Calculated properties

Q: What does ωB97X-D3(BJ) give for the transition state of the gas-phase protolysis NbCp(CO)4 + CH3OH → Nb(CH3O)(CO)4 + CpH (singlet path)?
A: The absolute frequency of the imaginary mode is 995 cm^-1 and the Hirshfeld charge of the first reactant fragment is 0.06 e.

Q: What does r²SCAN give for an In atom (bonded to 6 O; to 5 O without the defect; 3.76 Å from the defect) at an O vacancy (charge +2; the missing O was bonded to 2 In and 2 Zn; nearest metals Zn at 2.2 Å, In at 2.3 Å, In at 2.5 Å, Zn at 2.5 Å and In at 3.4 Å) in amorphous In-Ga-Zn-O (In:Ga:Zn = 10:1:1) (remark: not checked against measurements; a learned potential made the glass; without the cell's charged background, about 0.2 eV higher per unit of positive charge; with the core hole its sign may differ)?
A: The initial-state contribution to the In 1s binding energy shift from the average over In atoms in the defect-free film is 0.36 eV and the defect-induced initial-state shift in the In 1s binding energy of the same atom is -0.03 eV.